Compound, System, Functional, Remark, Bader charge on Al in the ground state [e], "Bader charge on Al in the core-hole state, including the charge of the hole [e]"
OH-terminated amorphous Al2O3 (7.2 OH nm⁻²), "surface Al atom (bonded to 4 O, and to N of the adsorbate; 1.7 Å below the adsorbate-free surface's top heavy atom) beside intact adsorbed SiMe2(NMe2)2, 0.90 nm⁻² coverage", r2SCAN on r2SCAN+rVV10 geometries, "one small patch, and a learned potential made the glass; the surface is metastable, as it has a lower form", 2.51, 2.88